Calculated properties

1. MgMnSc2O6 [R-3, rhombohedral]: r2SCAN+U average Bader charge of Mg 1.76 e, average Bader charge of Mn 2.03 e, average Bader charge of Sc 2.09 e, average Bader charge of O -1.33 e
2. LaMg2Rh2 [I4/mmm, tetragonal]: r²SCAN volume-normalised absorption cross-section of a small spherical particle in water over 400–700 nm 14 μm²/μm³, volume-normalised absorption cross-section of a small spherical particle in water over 700–1350 nm 5.0 μm²/μm³
3. ScMgPd14 [P4/mmm, tetragonal]: r²SCAN Drude plasma frequency 4.39 eV, Fermi-surface rms average of vF 3.43 ×10⁵ m/s, ρλ 10.5 ×10⁻¹⁶ Ω m², lowest Drude plasma frequency 3.80 eV, maximum Drude plasma frequency 4.66 eV, ρ0λ along the best axis 9.64 ×10⁻¹⁶ Ω m²
4. C8H10K4O13 [C2, monoclinic]: r2SCAN+rVV10 shifted to the HSE06 gap zero-frequency electronic refractive index 1.56, clamped-ion dielectric permittivity ε(∞) 2.43, index of refraction at 589 nm 1.57, Δn(λ → ∞) 0.055, double refraction for 589 nm light 0.057, Vd 65
5. Y4ZnSe2S [P2/m, monoclinic]: r²SCAN elastic stiffness constant C44 59.1 GPa, elastic stiffness constant C55 57.7 GPa, elastic stiffness constant C66 46.1 GPa, elastic stiffness constant C15 -18.4 GPa, elastic stiffness constant C25 24.6 GPa, elastic stiffness constant C35 0.2 GPa
6. HfZrS6 [Pm]: r2SCAN+rVV10 shifted to the HSE06 gap n(589 nm, E ⊥ ab) 2.74, refractive index n along [100] at λ = 589 nm 3.03, index of refraction along b at a wavelength of 589 nm 3.11
7. TiV2Cr [P4/mmm]: r²SCAN Fermi-level density of states 1.18 per eV per atom
8. Mg2Ag8Sn [C2/m, monoclinic], Sn-119 Moessbauer spectrometry: r²SCAN Sn IS vs. CaSnO3 or SnO2 2.08 mm/s, Sn quadrupole splitting 0.14 mm/s